1. a shorted capacitor of polar (Pca21) Hf0.5Zr0.5O2 (001) between Ta-ended TaN(111) electrodes, 8 cation planes thick, ordered alloy, rock-salt TaN strained to fit the film, abrupt single-domain model, polarization counted from cubic fluorite, with 1 O added for each outermost cation at its top interface, polarized away from the top interface, at the interface that the polarization points away from: r2SCAN+rVV10 (remark: not checked against measurements) N$_{contacts}$/A for O(film)–Ta(electrode) 40.4 per nm², shortest distance from a film oxygen atom to an electrode tantalum atom 2.08 Å, mean separation of film O and electrode Ta atoms in contact across the interface 2.16 Å, N$_{contacts}$/A for Hf(film)–Ta(electrode) 11.4 per nm², shortest distance from a film hafnium atom to an electrode tantalum atom 3.06 Å, mean separation of film Hf and electrode Ta atoms in contact across the interface 3.56 Å
2. short-circuited capacitor of orthorhombic Pca2_1 Hf$_{0.5}$Zr$_{0.5}$O$_2$(001) with TaC(001) electrodes, 8 cation planes thick, ordered alloy, rock-salt TaC strained to fit the film, abrupt single-domain model, polarization counted from cubic fluorite, at the interface that the polarization points toward: r2SCAN+rVV10 (remark: not checked against measurements; the electrode is strained by up to 5.3%) N$_{contacts}$/A for O(film)–Ta(electrode) 7.6 per nm², shortest distance from a film oxygen atom to an electrode tantalum atom 2.09 Å, mean separation of film O and electrode Ta atoms in contact across the interface 2.10 Å, N$_{contacts}$/A for Hf(film)–C(electrode) 3.8 per nm², shortest distance from a film hafnium atom to an electrode carbon atom 2.43 Å, mean separation of film Hf and electrode C atoms in contact across the interface 2.45 Å